Simulation summary

Calculations on the (11-20) surface of TaNbInC (P-6m2) (6.3 Å film) with r2SCAN+SOC yield a density of states within about 0.2 eV of the Fermi energy of 0.513 states/eV per atom.
Calculations on MgSc2Hf (P4/mmm, #123) with MGGAC yield a density of states within about 0.2 eV of the Fermi energy of 0.788 states/eV per atom and a mean magnitude of the group velocity on the Fermi surface of 2.863 10⁵ m/s.
With hybrid DFT (HSE06), we obtain for the (11-20) face of Sc2SbS (R3m, #160) (9.3 Å thick) a density of states within about 0.2 eV of the Fermi energy of 0.183 states/eV per atom.
Calculations on the (010) surface of Al2VO5 (Cmcm) (9.3 Å film) with r2SCAN+D3(BJ)-ATM yield a density of states within about 0.2 eV of the Fermi energy of 0.164 states/eV per atom, a DOS spin polarization near E_F of 100 % and a maximum spin magnetic moment on a single atom of 1.232 μB.
With EV93, we obtain for Y2Au2Bi (P4/mbm) a density of states within about 0.2 eV of the Fermi energy of 0.575 states/eV per atom.
With hybrid DFT (HSE06), we obtain for the (110) face of Y4RuPt3 (P4/mmm, #123) (12.1 Å thick) a density of states within about 0.2 eV of the Fermi energy of 0.505 states/eV per atom.
With SOGGA, we obtain for the (001) face of Co3PtNi2 (I41/amd, #141) (21.0 Å thick) a density of states within about 0.2 eV of the Fermi energy of 1.215 states/eV per atom, a DOS spin polarization near E_F of -72.30 % and a maximum spin magnetic moment on a single atom of 1.936 μB.
With WC, we obtain for the (11-20) face of Ca4Ag2ZnGa (R-3m, #166) (12.8 Å thick) a density of states within about 0.2 eV of the Fermi energy of 0.696 states/eV per atom.